First-principles data

AlWO4 [No. 71], temperature: 300 / Boltzmann equation in PET-MAD, on a structure that the potential relaxed and DFT didn't / κ_C/(κ_P + κ_C) at 300 K (phonon BTE, ML potential) 2 % / relative weight of the four-phonon channel in the scattering of phonons that carry heat, from MLIP-based Boltzmann transport at 300 K 4 % / Λ at κ_cum/κ_L = 0.5 (MLP-based phonon BTE, 300 K) 42.6 nm
LiTlBeCl6 [P1] / r²SCAN, of the electrons alone, at long wavelengths / birefringence Δn 0.072 / index of refraction (n) 1.901
AsSeI [No. 14] / DD-r²SCANH with spin-orbit coupling / DD-r²SCANH E_g(min. direct) − E_g(fundamental) 0.05 eV
LiIrBe2 [No. 225] / r²SCAN / formation enthalpy -0.39 eV per atom